DFT results

1. m-ZrO<sub>2</sub> (001) slab in vacuum (P21/c, 6 cation layers), 2×1 cell, bare, doped with 1 Y for Zr and 1 interstitial H per 54 Å² cell, dopants in the middle layers: PBEsol on r²SCAN+rVV10 geometries (remark: not checked against measurements) Y substitution energy, bixbyite Y<sub>2</sub>O<sub>3</sub> and H<sub>2</sub>O in, monoclinic ZrO<sub>2</sub> out -0.022 eV per Y, magnitude of the change in the vacuum-level step ΔE<sub>vac</sub> due to doping 0.03 eV
2. T-phase (P42/nmc) Hf<sub>0.5</sub>Zr<sub>0.5</sub>O<sub>2</sub> (101) film with 6 layers of metal ions and vacuum on both sides, indexed on a 3.6 × 3.6 × 5.2 Å cell, Hf and Zr in alternate planes, bare, doped with 1 Y for Hf and 1 interstitial H per 45 Å² cell, dopants in the middle layers: r²SCAN on r²SCAN+rVV10 geometries (remark: not checked against measurements; the doped film is only metastable) Y substitution energy, bixbyite Y<sub>2</sub>O<sub>3</sub> and H<sub>2</sub>O in, monoclinic HfO<sub>2</sub> out 0.276 eV per Y, magnitude of the change in the vacuum-level step ΔE<sub>vac</sub> due to doping 0.16 eV
3. a free-standing (10-10) film of 6 cation layers cut from wurtzite (P63mc) GaN, 2×1 cell, bare, doped with 1 Y for Ga per 33 Å² cell, dopants in the second cation layer: one-shot HSE06 on r²SCAN+rVV10 orbitals and geometries (remark: not checked against measurements) solution energy (taking up rock-salt YN and giving off wurtzite GaN) 1.208 eV per Y
4. free-standing (111) slab of polar orthorhombic (Pca21) HfO<sub>2</sub> with 6 cation layers, polar axis c, with 1 × (OH⁻ added on the positive face and H⁺ added on the negative face), doped with 2 Y for Hf and 1 O vacancy per 45 Å² cell, dopants in the middle layers: r²SCAN on r²SCAN+rVV10 geometries (remark: not checked against measurements) dopant solution energy (bixbyite Y<sub>2</sub>O<sub>3</sub> consumed, monoclinic HfO<sub>2</sub> formed) 0.363 eV per Y